{"formula": "V2CGe", "sg": "R3m", "experiment": "V2CGe (P63/mmc): resistivity 36 μΩ cm (300 K)", "xc": "PBEsol", "lowest Γ-point phonon frequency excluding acoustic modes (imaginary reported as negative) [1/cm]": 146.9, "phonon-limited in-plane resistivity ρ_ab at room temperature [micro-ohm cm]": 17.74, "ρ_c (phonon-limited, 300 K) [micro-ohm cm]": 33.13, "λ": 0.401, "electron mean free path λ (300 K) [nm]": 6.063}
{"formula": "Ni2Ga2Al", "sg": "P-3m1", "case": "+0.5% biaxial strain in the (0001) plane", "xc": "HSE06", "theoretical band-gap energy [eV]": 0.00}
{"formula": "Ca3AlN3", "sg": "P4/mmm", "xc": "LDA", "remark": "doubtful: it includes the strain energy of another functional's geometry", "enthalpy of formation [eV atom⁻¹]": -1.03}
{"formula": "A15 Nb3Si", "sg": "Pm-3n", "case": "under uniaxial strain of +1% in the [110] direction, other dimensions fixed", "xc": "PET-MAD-S 1.6 (machine-learned potential)", "energy difference ΔE with respect to the unstrained lattice [meV per atom]": 1.136, "uniaxial tensile stress (negative in compression) [GPa]": 2.154}
{"formula": "BaSrCdB2O6", "sg": "Cm", "xc": "PBEsol", "polycrystalline transverse sound velocity [km/s]": 2.650, "Debye temperature from elastic wave velocities [K]": 377.6}
{"formula": "BaSc2Ag3", "sg": "P4/mmm", "xc": "mBEEF", "atomic volume [Å3/atom]": 23.8}
{"formula": "B2 CoFe", "sg": "Pm-3m", "case": "-3% biaxial strain in the (111) plane", "xc": "LDA", "lowest Γ-point phonon frequency excluding acoustic modes (imaginary reported as negative) [1/cm]": 239.2}
{"formula": "ordered V2Se0.25S0.75", "sg": "I4mm", "xc": "optB88-vdW", "density of electronic states g(E) within roughly 0.4 eV on either side of the Fermi level [states/eV per atom]": 0.759}